B3LYP-D4/C-PCM run on intermediate in the aqueous cleavage of the Ge-H bond of Ge(GeH3)3-H (a cluster model of germanium) by OH⁻ with N(CH3)4⁺, 3 further explicit waters, etchant at 1 mol/L, its parts already together, direct path with no adduct; at this point: with the bond broken and a new group on the center finished: Ge–H distance to the leaving group = 3.493 angstrom, Ge-O bond length (entering group) = 1.834 angstrom, angle between the newly formed bond and the leaving-group bond = 40 degrees
ωB97X-D3(BJ) run on TS for gas-phase activation of GeH4 by PtCl2(CO)2 via oxidative addition to form PtH(GeH3)Cl2(CO)2, via the spin-singlet route finished: length of the breaking Ge–H bond = 1.68 angstrom, Mayer bond order for the Ge-H bond being cleaved = 0.66, length of the developing platinum–germanium bond = 2.71 angstrom, forming-bond Pt-Ge Mayer BO = 0.29, length of the developing platinum–hydrogen bond = 1.77 angstrom, forming-bond Pt-H Mayer BO = 0.27
B3LYP-D4/C-PCM run on the transition state in the aqueous cleavage of the Ge-H bond of Ge(GeH3)(SiH3)2-H (a cluster model of SiGe) by OH⁻, 3 further explicit waters, etchant at 1 mol/L, direct path with no adduct; at this point: Ge-O forms, Ge-H breaks and H transfer finished: Ge–H distance to the leaving group = 2.261 angstrom, imaginary frequency magnitude = 702 cm^-1, r(Ge–O, forming) = 1.918 angstrom, attack angle relative to the bond to the leaving group = 174 degrees
ωB97X-D3(BJ) run on metathesis reaction GeH4 + Al(CH3)2Cl → GeH3Cl + AlH(CH3)2 in the gas phase finished: R_Ge–H (reacting bond in reactant 1) = 1.53 angstrom, first-reactant Mayer bond order for the Ge–H bond that undergoes reaction = 0.96, Ge Hirshfeld charge (first reactant) = 0.24 e, r(Al-Cl) for the reacting bond of reactant 2 = 2.11 angstrom, Mayer bond order of the reacting Al-Cl bond in the second reactant = 1.14, Al Hirshfeld charge (reactant 2) = 0.58 e
B3LYP-D4/C-PCM run on second transition state in the aqueous cleavage of the Ge-H bond of GeH2(SiH3)-H (a cluster model of SiGe) by OH⁻ with N(CH3)4⁺, 3 further explicit waters, etchant at 1 mol/L, its parts already together, direct path with no adduct; at this point: H transfer finished: Ge–H distance to the leaving group = 3.443 angstrom, imaginary frequency magnitude = 934 cm^-1